Calculated properties

Q: What does PBE give for rhombohedral KNbO3 in R3m (+1.6% biaxial strain in the (0001) plane, other dimensions held)?
A: The energy relative to the unstrained cell is 4.778 meV/atom and the mean in-plane stress, positive in tension is 3.744 GPa.

Task: estimate the SevenNet-l3i5 (machine-learned potential) result for Ag2Co2MnMg in P21/m, monoclinic (-2.25% strain along [001], no Poisson relaxation).
Answer: energy relative to the unstrained cell 3.743 meV/atom and uniaxial stress, positive in tension -3.817 GPa

Task: estimate the PBE result for Zn3PBi in Pmm2, orthorhombic (+2.4% biaxial strain parallel to (001)) (remark: doubtful).
Answer: energy relative to the unstrained cell 4.372 meV/atom

Q: What does r²SCAN give for TiMg2SiO6 in R3, rhombohedral (-0.8% biaxial strain parallel to (10-10))?
A: The energy relative to the unstrained cell is 1.589 meV/atom and the mean in-plane stress, positive in tension is -2.988 GPa.

Q: What does MACE-MPA-0 (machine-learned potential) give for InLiS2 in Pna21, orthorhombic (shear strain of +1.5% between the [100] and [010] directions)?
A: The energy relative to the unstrained cell is 0.314 meV/atom and the shear stress is 0.285 GPa.

Q: What does EAM (force field) give for TaTi in Cmmm, orthorhombic (uniaxial strain ∥ [100]: +2.4%)?
A: The energy relative to the unstrained cell is 2.239 meV/atom and the uniaxial stress, positive in tension is 1.732 GPa.

Task: estimate the PET-OMat-S (machine-learned potential) result for NiCo2RuSi8 in P2/m, monoclinic (-1% biaxial strain parallel to (001)).
Answer: energy relative to the unstrained cell 1.337 meV/atom and mean in-plane stress, positive in tension -1.381 GPa

Q: What does MEAM (force field) give for Ni6CoMn in P4/mmm, tetragonal (+4.5% biaxial strain parallel to (001))?
A: The energy relative to the unstrained cell is 27.75 meV/atom and the mean in-plane stress, positive in tension is 8.464 GPa.

Task: estimate the PBE result for Y2SrSi2 in P4mm, tetragonal (uniaxial strain ∥ [001]: +1%).
Answer: energy relative to the unstrained cell 0.146 meV/atom and uniaxial stress, positive in tension 0.169 GPa

Task: estimate the Vashishta (force field) result for 3C-SiC in F-43m (+3% biaxial strain in the (110) plane).
Answer: energy relative to the unstrained cell 24.57 meV/atom and mean in-plane stress, positive in tension 12.12 GPa

Task: estimate the MACE-MPA-0 (machine-learned potential) result for GaP (+2.4% biaxial (001) strain at constant perpendicular cell length).
Answer: energy relative to the unstrained cell 13.16 meV/atom and mean in-plane stress, positive in tension 4.042 GPa

Q: What does PET-MAD-S 1.6 (machine-learned potential) give for Sn2Ge3 in Cm (+0.75% biaxial strain in the (001) plane)?
A: The energy relative to the unstrained cell is 0.899 meV/atom and the mean in-plane stress, positive in tension is 0.672 GPa.

Task: estimate the MS2 result for MgNaSb in P4/nmm, tetragonal (-3.6% biaxial (001) strain at constant perpendicular cell length).
Answer: energy relative to the unstrained cell 19.78 meV/atom and mean in-plane stress, positive in tension -3.040 GPa

Task: estimate the PBEsol result for WMoO6 in Cmcm (-4.5% biaxial strain in the (001) plane, other dimensions held) (remark: doubtful).
Answer: energy relative to the unstrained cell 78.65 meV/atom and mean in-plane stress, positive in tension -22.38 GPa

Q: What does PBEsol give for SnSi2Ge3 in C222 (+2% biaxial strain in the (001) plane)?
A: The energy relative to the unstrained cell is 6.794 meV/atom and the mean in-plane stress, positive in tension is 2.299 GPa.

Task: estimate the Stillinger-Weber (force field) result for a sheet of MoSe2 (+1.2% uniaxial strain in its plane, at right angles to a shortest lattice vector).
Answer: energy relative to the unstrained cell 1.451 meV/atom and uniaxial stress, positive in tension 1.222 N/m